Simulation summary

Formula; Case; Method; Remark; Net Rh growth per cycle (100 °C) [atoms/nm²]
three-step RhCp(CO)2/O₂/H₂ thermal ALD process for Rh on Rh(111); doses: 10 Pa for 2 s then 100 Pa for 10 s then 100 Pa for 10 s, with 5 s purges; a mean-field microkinetic model on r2SCAN+rVV10//rev-vdW-DF2 (worse than guessing on published processes); "this model missed its lab check; the model has no sink for the precursor's carbon, so any that stays limits growth; the slab's lower magnetic state isn't used; no growth of Rh; that may be false, as this functional puts deposition too far uphill; not yet steady; a gap in growth may be false, as a full layer can jam in the model"; 0.072